Computed values

Calculations on C₁₀H₁₀N₂O₄ in P1̄ with r²SCAN+rVV10 yield an effective mass of electrons at an angle of 19° to the crystallographic b axis of 2.8 m_0, an electron effective mass at 20° from the normal to the bc plane of 5.1 m_0 and an electron effective mass in a direction tilted 9 degrees from the perpendicular to the ab plane of 10 m_0.
Calculations on ZrAg₂KF₈ in P1̄ with DFT-r2SCAN yield an electron effective mass at 15° from [101] of 12 m_0 and an electron effective mass m* along a direction tilted 15° from the reciprocal axis b* of 40 m_0.
With DFT-r2SCAN, we obtain for CuHg2AlS4 in I-4 an effective mass of electrons in the (001) plane of 0.12 m_0 and a m_e*[001] of 0.15 m_0.
With r²SCAN+rVV10, we obtain for C₁₇H₁₅N₅O₂ in P1 an effective mass of electrons in the [11̄0] direction of 2.4 m_0 and an electron effective mass at 11° from [110] of 27 m_0.
With DFT-r2SCAN, we obtain for CaAgTlF₆ in P4₂nm an effective mass of electrons in the (001) plane of 0.68 m_0 and a m_e*[001] of 0.65 m_0.
With r²SCAN+rVV10, we obtain for K5AgSb2 in R-3m an effective mass of electrons in the (001) plane of 0.24 m_0 and a m_e*[001] of 0.19 m_0.
Calculations on KBeScTe3 in Cmcm with r²SCAN+rVV10 yield an electron mass parallel to the a-axis of 0.27 m_0, a m_e*[001] of 1.6 m_0 and a b-axis electron effective mass of 2.2 m_0.
With r²SCAN+rVV10, we obtain for C₈H₈O₂S₂ in P1̄ a m_e* at 24° from a of 2.3 m_0, an electron effective mass m* along a direction tilted 8° from the reciprocal axis b* of 5.7 m_0 and an electron effective mass at 14° from [101̄] of 6.5 m_0.
With r²SCAN+U, we obtain for MgVSiO5 in P1 a m_e*[001] of 1.7 m_0 and a m_e* at 13° from a of 26 m_0.
Calculations on SnCoS in P2₁/c with DFT-r2SCAN yield an effective electron mass at 6° to the c direction of 0.62 m_0, a b-axis electron effective mass of 4.1 m_0 and an electron effective mass at 6° from the normal to the bc plane of 4.2 m_0.
Calculations on C₄H₁₄CdCl₄N₂ in P2₁/c with r²SCAN+rVV10 yield an effective electron mass at 6° to the c direction of 0.60 m_0, a b-axis electron effective mass of 0.64 m_0 and an electron effective mass at 6° from the normal to the bc plane of 2.4 m_0.
Calculations on MnAlCm₃S₇ in P6₃ with DFT-r2SCAN yield a m_e*[001] of 1.9 m_0.
With DFT-r2SCAN, we obtain for PtAgLa₂O₆ in C2/m an effective electron mass at 8° to the c direction of 6.7 m_0, a b-axis electron effective mass of 7.8 m_0 and an electron effective mass at 8° from the normal to the bc plane of 16 m_0.
Calculations on ZrV4S8 in P63/mmc with DFT-r2SCAN yield an effective mass of electrons in the (001) plane of 3.3 m_0 and a m_e*[001] of 3.4 m_0.
Calculations on K₂IrCl₅·H₂O in Pnma with DFT-r2SCAN yield a b-axis electron effective mass of 0.53 m_0, an electron mass parallel to the a-axis of 1.3 m_0 and a m_e*[001] of 1.4 m_0.
Calculations on TaP₂O₇ in P2₁ with DFT-r2SCAN yield a m_e* at 18° from a of 1.5 m_0, a b-axis electron effective mass of 4.9 m_0 and an electron effective mass in a direction tilted 18 degrees from the perpendicular to the ab plane of 12 m_0.
With DFT-r2SCAN, we obtain for K₃EuP₂O₈ in P2₁/m a b-axis electron effective mass of 11 m_0 and a m_e*[001] of 13 m_0.
Calculations on Ag₂BaGeSeS₃ in P1 with r²SCAN+rVV10 yield an electron effective mass at 2° from [101] of 0.24 m_0, an electron effective mass at 3° from [011] of 0.32 m_0 and an electron effective mass at 3° from [110] of 0.42 m_0.
With r²SCAN+rVV10, we obtain for Pa₂LiRb₃Te₆ in C2/m a m_e* at 2° from a of 16 m_0, a b-axis electron effective mass of 20 m_0 and an electron effective mass in a direction tilted 2 degrees from the perpendicular to the ab plane of 25 m_0.
With r²SCAN+rVV10, we obtain for InSr₁₁P₉ in Iba2 a b-axis electron effective mass of 1.1 m_0, a m_e*[001] of 1.5 m_0 and an electron mass parallel to the a-axis of 15 m_0.
Calculations on CdBr₂ in R3̄m with r²SCAN+rVV10 yield an effective mass of electrons in the (001) plane of 0.28 m_0 and a m_e*[001] of 0.31 m_0.
With DFT-r2SCAN, we obtain for CsH₅P₂O₈ in P2₁/c an electron effective mass at 10° from [101] of 0.52 m_0 and an electron effective mass perpendicular to that direction of 0.51 m_0.
With r²SCAN+rVV10, we obtain for Sr₂BaSb₂ in P3̄m1 an effective mass of electrons in the (001) plane of 0.66 m_0 and a m_e*[001] of 0.69 m_0.
Calculations on CsKAl2Cl8 in R-3 with r²SCAN+rVV10 yield an effective mass of electrons in the (001) plane of 0.44 m_0 and a m_e*[001] of 0.46 m_0.